r²SCAN run on RhS2 (space group Pnma, #62) finished: r2SCAN band gap before spin-orbit correction = 0.41 eV
r2SCAN+U run on AgCu3F9 (space group P21, #4) finished: largest spin magnetic moment in an atom-centered sphere = 1.18 μ_B, relative energy of the lowest-lying non-altermagnetic spin structure (lowest altermagnet taken as zero) = -4.4 meV per magnetic atom
r²SCAN run on Hf4SeS (space group P-6m2, #187) finished: closest Hf–S contact distance = 2.64 Å, closest Hf–Se contact distance = 2.74 Å
r²SCAN run on BaSrReN3 (space group P63/mmc) finished: calculated direct gap E_g,dir with spin-orbit coupling included = 2.78 eV
r²SCAN run on La2Rh4GeAs3 (space group P-4m2, #115) finished: number of electrons in occupied 5d states per La atom = 2.2, DOS-weighted average of E − E_F over occupied La 5d states = -2.74 eV, number of electrons in occupied 4f states per La atom = 0.2, DOS-weighted average of E − E_F over occupied La 4f states = -2.00 eV, number of electrons in occupied 4d states per Rh atom = 8.3, DOS-weighted average of E − E_F over occupied Rh 4d states = -2.87 eV
r²SCAN run on Ge4SeS3 (space group Pm, #6) finished: r2SCAN band gap before spin-orbit correction = 0.82 eV
r²SCAN run on Rh6Zn5Al (space group Cmmm, #65) finished: second-order elastic constant C11 = 337 GPa, second-order elastic constant C12 = 106 GPa, second-order elastic constant C13 = 156 GPa, second-order elastic constant C22 = 336 GPa, second-order elastic constant C23 = 156 GPa, second-order elastic constant C33 = 285 GPa
r2SCAN+U run on Ce6PuO12 (space group R-3, #148) finished: calculated E_gap with SO coupling = 0.00 eV
r²SCAN run on SrRh2GeSi (space group P4/nmm, #129) finished: V_zz at the Sr nucleus = 2.39 ×10²¹ V/m², electric field gradient asymmetry η at the strontium nucleus = 0.00, magnitude of the Sr quadrupole coupling constant = 17.6 MHz, highest pure quadrupole resonance frequency of strontium = 2.94 MHz, V_zz at the Ge nucleus = -7.94 ×10²¹ V/m², electric field gradient asymmetry η at the germanium nucleus = 0.00
r2SCAN+rVV10 run on La4GeSb2Se (space group P2/m, #10) finished: λ_dip (reflectance) = 570 nm, R at the reflectance dip = 32 %
r²SCAN run on RbCoUN3 (space group P21/m, #11) finished: electron effective mass m_e* along the b direction = 6.8 m₀, electron effective mass along a direction 2° from [101] = 8.3 m₀
r²SCAN run on Sc3AuN (space group R-3c, #167) finished: λ_dip (reflectance) = 650 nm, R at the reflectance dip = 36 %